Calculated properties

According to r²SCAN and HSE06, Na5Gd4Si4O16F [No. 82] (remark: signs depend on the cell's orientation) has a piezoelectric strain coefficient (d14) of -1.3 pC/N, a piezoelectric strain coefficient (d15) of -0.2 pC/N, a piezoelectric strain coefficient (d31) of -2.5 pC/N and a piezoelectric strain coefficient (d36) of -5.1 pC/N. According to r²SCAN, Sr2PtTiO6 [No. 14] (at 300 K) has a lattice thermal conductivity of 3.7 W/(m K), an isotopically pure lattice thermal conductivity of 3.7 W/(m K), a lattice thermal conductivity in 100 nm grains of 3.0 W/(m K), a lattice thermal diffusivity of 1.4 mm²/s, an isochoric heat capacity of 2.73 MJ/(m³ K) and a heat capacity weighted anharmonic linewidth percent of frequency of 2.9. According to HSE06 + SOC, holes in Pt2NiGe [Fmmm] has a Seebeck coefficient at 900 K (doping 1e+18 per cm³) of 22 μV/K, a Seebeck coefficient at 900 K (doping 1e+19 per cm³) of 22 μV/K, a Seebeck coefficient at 900 K (doping 1e+20 per cm³) of 26 μV/K and a Seebeck coefficient at 900 K (doping 1e+21 per cm³) of 52 μV/K. At the r²SCAN level, Ta4Ir5Sb5 [I-4] shows a strongest Raman line of 114 cm-1, a strongest Raman line percent of area of 16, a strongest Raman line efficiency of 1100 ×10⁻⁹ per cm per sr, a total Raman efficiency of 6800 ×10⁻⁹ per cm per sr and a mean electronic permittivity of 16.08.